{"compound": "amorphous InGaZnO4", "system": "O atom (bonded to 3 In; 3.69 Å from the defect) at an O vacancy holding one H (charge -1; as H on metal; the missing O was bonded to 1 In, 2 Ga and 1 Zn; nearest metals Ga at 2.0 Å, Zn at 2.0 Å, Ga at 2.2 Å, In at 2.4 Å and Zn at 3.3 Å)", "method": "LAK on r2SCAN geometries", "remark": "such values missed their lab check; a learned potential made the glass; it may ionize in a larger cell; metals trap two of the electrons, and in HSE06 such forms are almost never as stable as charge +1", "quadrupole coupling C_Q of ¹⁷O [MHz]": 4.71}